First-principles data

Zr3Rh2AuAl3 [P-62m], (10-10) surface, 12.5 Å film by r2SCAN => average nearest-neighbor distance ⟨d_NN⟩ 2.655 Å, geometric slab thickness excluding atomic radii 11.02 Å, shortest interatomic distance d_min 2.579 Å